Crystal  System  Method  Remark  Difference in gas-referenced transition-state energy between the covered and clean surfaces (covered − clean) [eV]
the reaction Ru(Me-amd)2(CO)2* → Ru(Me-amd)2(CO)* + CO* on Ru(0001) precovered with 7.5 O per nm²  1.59 nm² cell, Me-amd: N,N'-dimethylacetamidinate  r2SCAN+rVV10//rev-vdW-DF2  the same calculation in rev-vdW-DF2 missed its lab check on clean surfaces' barriers; the barrier may be far too high, as the path may not begin at the reactant's lowest pose; the clean surface was searched harder than the layer  1.68
the reaction NH3* → NH2* + H* on Mo(321) precovered with 1.2 PhEt per nm²  1.67 nm² cell, PhEt: ethylbenzene  rev-vdW-DF2  this method missed its lab check on clean surfaces' barriers; the clean surface's cell may differ in width  0.09
the reaction Rh(hfac)(CO)2* → Rh(CO)2* + hfac* on Rh(211) precovered with 5.6 O per nm²  1.78 nm² cell, hfac: hexafluoroacetylacetonate  optB88-vdW//rev-vdW-DF2  the same calculation in rev-vdW-DF2 missed its lab check on clean surfaces' barriers; it binds differently on the clean surface; DFT didn't follow the whole path; the clean surface's value is doubtful  2.01
reaction Ir(cod)(Cp)* → Ir(Cp)* + cod* on Ir(111) precovered with 5.6 NH per nm²  1.61 nm² cell, cod: 1,5-cyclooctadiene  RPBE//rev-vdW-DF2  the layer has a lower arrangement that the search missed; the search may have missed a lower arrangement of the layer; DFT didn't follow the whole path; it binds differently on the clean surface; the clean surface's value is doubtful  -0.32